With rev-vdW-DF2, we obtain for the band of the rock of SiH2 bonded to Cl and Ge (one mode per cell) at the reacting site after the step SiH2Cl2(g) → SiH2Cl* + Cl* (at neighbouring atoms of two dimers in one row (bare Ge and bare Ge)) on otherwise H-terminated Si(001)-2×1 (cell covering 2.4 square nanometres) (remark: not checked against measurements; the product may have lower forms) an integrated IR absorption intensity per cell, polarised along the surface normal of 2.1 km/mol.

Calculations on the band of the bend of OH bonded to Si (the highest in wavenumber of 3 such; one mode per cell) at the reacting site before the step O-H* + Si(nPr)(OMe)3 → O-Si(nPr)(OMe)2* + MeOH on amorphous SiO$_2$ surface with 4.1 OH groups per nm² (cell covering 1.5 square nanometres) with DFT (PBEsol) (remark: not checked against measurements; one small patch, and a learned potential made the glass; rough, from few k-points) yield a per-cell infrared absorption intensity summed over x and y in the surface plane of 290 km/mol.